DFT results

- cubic V3Sb(110)/monoclinic La2SiO5(100) contact: r2SCAN+rVV10 with HSE06 band edges (remark: this method failed a lab check: a barrier's change between two metals on one substrate) φBn 1.43 eV, φBp 4.81 eV
- cubic ErSb(100) grown on SiO2(001) [I-42d]: r2SCAN+rVV10 minimum atom–atom distance between film and substrate 2.00 Å
- amorphous Ga0.8La0.2O1.5 on GaN: r2SCAN with hybrid band edges (remark: a learned potential made the glass; this method failed a lab check: barrier for electrons) ΔEc (Ga0.8La0.2O1.5 relative to GaN) 0.932 eV
- SrVO3 on AlN(10-10): r2SCAN with HSE06 band edges (remark: this method failed its lab check) φBn 3.52 eV, φBp 2.08 eV